Calculated properties

r2SCAN+rVV10 gives the reaction Nb-O + CH3OH → Nb-OCH3 + H-O of one molecule with one Nb-O bond in amorphous Nb2O5 network (final state of the reaction at one typical site: 2.15 Å bond, attacked Nb with 6 O neighbors, leaving O with 3 Nb neighbors, angles to the bond 118° and 131°) (remark: a learned potential made the glass; other bonds change too; the attacked bond doesn't fully break) a distance between the attacked Nb and the leaving O of 2.36 Å, a separation between the Nb under attack and the incoming molecule's O of 2.12 Å, a distance of the transferred hydrogen atom from the molecule's oxygen atom of 2.32 Å and a distance between the leaving O and the transferred H of 0.98 Å.